polar orthorhombic (Pca21) Hf0.5Zr0.5O2 with Al on 6.25% of the cation sites, Ti on 3.12% of the cation sites and compensating vacancies on 1.56% of the O sites, stress-free, one quasi-random Zr15Hf14Al2TiO63 cell, single domain, axis 1 the long one and 3 along the polarization as counted from fluorite | PBEsol (remark: not checked against measurements) | elastic constant C44 68 GPa | elastic constant C55 58 GPa | elastic constant C66 98 GPa
Zn- and W-codoped o-ZrO₂ (Pca2₁), Zn at 6.25% and W at 6.25% of the cation sublattice, stress-free, one Zr₂₈Zn₂W₂O₆₄ SQS, monodomain, 1 = long axis, 3 = polarization direction with fluorite as the nonpolar reference | HSE06 (remark: not checked against measurements) | elastic constant C44 76 GPa | elastic constant C55 55 GPa | elastic constant C66 88 GPa